r²SCAN predicts that HfTa3C4 (space group P-3m1) has a crystallographic density Dx of 14.02 g/cm³, a cohesive energy of 8.35 eV/atom and a DOS at the Fermi level of 0.382 per eV per atom. HSE gives Zn4In2As3I5 (space group Cmm2) a theoretical E_gap of 1.84 eV. HSE predicts that ordered Rb0.5Li0.5NbSe2 (space group P-3m1) has a HSE06 minimum same-k energy spacing from the lowest conduction band to the next near the conduction band minimum (up to 5 eV) of 0.03 eV and a limited electron density-of-states effective mass (HSE06) of 3.23 m₀. rev-vdW-DF2 gives PtO2 (space group Cmce) a total magnetic moment per atom of 0.00 μ_B/atom. r²SCAN predicts that the (20-25) surface of Ta6Zn7 (space group R-3m) has an electron work function of 4.26 eV. HSE gives ThMgAsN (space group P4/nmm) (temperature: 300) a component of the lattice thermal conductivity tensor along c at 300 K (DFT-HSE06, BTE) of 2.62 W m⁻¹ K⁻¹. r2SCAN+rVV10 gives BaTe2O4F2·H2O (space group C2/c) a V/N of 14.5 Å³/atom. r²SCAN gives PaCuGe (space group P6_3/mmc) an rms Fermi velocity of 1.76 10⁵ m/s. GGA-PBEsol predicts that a (01-12) slab of Ba2LaAs2Cl (space group P-3m1) has a surface energy γ of 0.41 J/m^2. r²SCAN predicts that SrTa3O6 (space group Immm) has a visible light transmission (VLT) at 200 nm film thickness of 4 %, a plasmonic FOM (−Re ε/Im ε) at 555 nm of 0.00, a reflectivity at 555 nm of 16 % and a ΔR between polarizations at 555 nm of 8 points. derived from AMSET without the carriers' screening of phonons (r2SCAN's bands fitted to HSE06's, with spin-orbit coupling), and from the phonons' Boltzmann equation (r2SCAN+rVV10) predicts that KAg3Sn4Si6As12 (space group R3m) (temperature: 300) has a peak p-type ZT at 300 K with the calculated lattice thermal conductivity of 0.53. r²SCAN predicts that IrBe2 (space group I4/mmm) has a total magnetic moment per atom of 0.00 μ_B/atom. r²SCAN predicts that Zr3GeB4 (space group P-6m2) has a V/N of 12.6 Å³/atom. r²SCAN predicts that Ti4B4CN (space group R-3m) has a line resistivity at 8 nm linewidth and 300 K (square cross-section, r2SCAN) of 29.2 μΩ·cm. r2SCAN+U predicts that Ba2U2O7 (space group Imma) has a V/N of 17.4 Å³/atom. HSE gives Si7Se12S2 (space group Ibam) a heat of formation of -0.57 eV/atom. r²SCAN predicts that a (10-10) slab of scandium arsenide (space group P6_3/mmc) has a surface energy γ of 1.12 J/m^2. r²SCAN gives NiCuGaAl (space group F-43m) a total magnetic moment per atom of 0.00 μ_B/atom. HSE predicts that Zn2Be11S12 (space group C2) has a theoretical E_gap of 2.42 eV. r²SCAN gives a (10-13) slab of Ba3Y4O9 (space group P6_322) (remark: may be polar) a surface energy γ of 1.05 J/m^2. r²SCAN predicts that a (110) slab of Au3Hg (space group Pm-3m) has a surface energy γ of 0.67 J/m^2. r2SCAN+rVV10 gives TlRuI3 (space group Pnma) a crystallographic density Dx of 7.31 g/cm³, an energy relative to competing phases of 55 meV/atom and a cohesive energy of 2.97 eV/atom. phonons alone in PBEsol, at 300 K gives Sc6C2O2N (space group C2/m) an electron MFP at 300 K of 14.3 nm. r²SCAN gives Na3Mo4O12 (space group Im-3) a heat of formation of -2.18 eV/atom.